First-principles data

[HSE06] orthorhombic Sc₂TeS₂ in No. 71, (010) slab, top layer Sc₂TeS₂, then Sc₂TeS₂, from the bulk band edges: electron affinity = 4.15 eV
[r2SCAN with HSE06 band edges] In3GaN4 in Cm, V on Ga's site (remark: further charges may be stable): transition level above valence band (+2/+1) = 0.98 eV, transition level below conduction band (+2/+1) = 0.03 eV, transition level above valence band (+1/0) = 1.00 eV, transition level below conduction band (+1/0) = 0.01 eV